DFT results

LDA predicts that HfSb₂ (I4/mcm) has a theoretical band gap E_g of 0.00 eV.